DFT results

Calculations on a (2 1 1)-oriented surface of Sr2NiNbO6 in Fm-3m, #225 with r²SCAN yield a surface formation energy of 1.31 J m-2.